DFT results

Be3CrO6 [P31m]; TASK; calculated energy difference ΔEg between the smallest direct and fundamental band gaps in TASK 0.08 eV
PdSeS [Cc]; TASK; calculated energy difference ΔEg between the smallest direct and fundamental band gaps in TASK 0.22 eV
Ba2CdZnO4 [Cm]; TASK; calculated energy difference ΔEg between the smallest direct and fundamental band gaps in TASK 0.08 eV
chromatite (CaCrO4); TASK; calculated energy difference ΔEg between the smallest direct and fundamental band gaps in TASK 0.00 eV
SrPH [R3m]; TASK; calculated energy difference ΔEg between the smallest direct and fundamental band gaps in TASK 0.91 eV
Rb2AgYF6 [I4/m]; TASK; calculated energy difference ΔEg between the smallest direct and fundamental band gaps in TASK 0.19 eV
GaF3 [R-3c]; TASK; calculated energy difference ΔEg between the smallest direct and fundamental band gaps in TASK 0.00 eV
K2ZnBr4 [P21]; TASK; calculated energy difference ΔEg between the smallest direct and fundamental band gaps in TASK 0.00 eV
RbMg2GaF6 [R3m]; TASK; calculated energy difference ΔEg between the smallest direct and fundamental band gaps in TASK 0.10 eV
Li2HgO2 [I4/mmm]; TASK; calculated energy difference ΔEg between the smallest direct and fundamental band gaps in TASK 0.67 eV
orthorhombic AgSCN; TASK; calculated energy difference ΔEg between the smallest direct and fundamental band gaps in TASK 0.03 eV
ZnHfN2 [P3m1]; TASK; calculated energy difference ΔEg between the smallest direct and fundamental band gaps in TASK 0.43 eV